Calculated properties

compound  symmetry  case  functional  remark  result
Cs<sub>2</sub>YbCl<sub>4</sub>  #139  neutral chlorine monovacancy (next to 1 Yb), 35-atom cell  hybrid DFT (HSE06)  doubtful; 4f levels left out  calculated maximum gap around the Fermi energy 5.059 eV
BaSrS2O8  P-3m1  La substituting for Sr, 25% La  RS-DDH  -  calculated maximum gap around the Fermi energy 6.182 eV; calculated energy gap between occupied and unoccupied states 2.371 eV; net magnetic moment of the simulation cell (spin only) 1 Bohr magnetons; largest on-site spin moment 0.335 Bohr magnetons
RbBrF2  R-3m  (11-20) surface, 4.6 Å film  N12  -  ionization potential 6.31 eV
Th<sub>3</sub>As<sub>4</sub>  #220  germanium-on-arsenic substitution, 1 in 16  DFT (r2SCAN)  -  a 8.905 Å; doped-site bond distance d<sub>avg</sub>, averaged over the 9 nearest neighbours 3.164 Å; lattice volume change on a per-atom basis 0.013 %
Y2RhZn6  P-3m1  (11-20) surface, 5.6 Å film  hybrid DFT (HSE06)  -  near-Fermi-level density of states (DOS, window half-width ≈ 0.2 eV) 0.471 states/eV per atom
HfIrAl<sub>5</sub>  #123  niobium-on-hafnium substitution, 1 in 4  PET-OMat-S (machine-learned potential)  -  substitution energy E<sub>sub</sub> 0.61 eV
BaPtSnGe2  I4mm  -  revTPSS  -  near-Fermi-level density of states (DOS, window half-width ≈ 0.4 eV) 0.362 states/eV per atom
Mn<sub>2</sub>Pt<sub>5</sub>Zn  #55  (100)-oriented surface, 5.4 Å film  DFT (PBEsol)  -  spin polarization near the Fermi level 29.30 %; largest on-site spin moment 3.957 Bohr magnetons
Na<sub>3</sub>Ba<sub>3</sub>PBi<sub>2</sub>  #157  neutral bismuth monovacancy, 27-atom cell  DD-r2SCANH  -  calculated maximum gap around the Fermi energy 0.561 eV; largest on-site spin moment 0.020 Bohr magnetons
ordered In₀.₂₅Ga₀.₂₅Al₀.₅N  C2/m  -  r2SCAN0  -  calculated maximum gap around the Fermi energy 4.516 eV; calculated energy gap between occupied and unoccupied states 4.516 eV
ordered Sn<sub>0.125</sub>Ge<sub>0.25</sub>Si<sub>0.625</sub>  #111  -  revPBE0  -  calculated maximum gap around the Fermi energy 1.377 eV; calculated energy gap between occupied and unoccupied states 1.377 eV
Ca<sub>3</sub>InGa  #63  (001)-oriented surface, 10.5 Å film  vdW-DF-cx  -  work function Φ 2.41 eV
Pd<sub>4</sub>BiP  #8  -  DFT (r2SCAN)  -  calculated E<sub>gap</sub> 0.00 eV
K<sub>2</sub>CuCoH<sub>6</sub>  #164  (11-20)-oriented surface, 5.6 Å film  SevenNet-l3i5 (machine-learned potential)  -  surface energy 0.25 J m⁻²
GaAl4P2As3  I-4m2  -  DFT (r2SCAN)  doubtful  electron band mass 0.34 m_e
ordered HfSe<sub>1.25</sub>Te<sub>0.75</sub>  #6  -  DFT-LDA  doubtful: it includes the strain energy of another functional's geometry  formation energy -1.10 eV atom⁻¹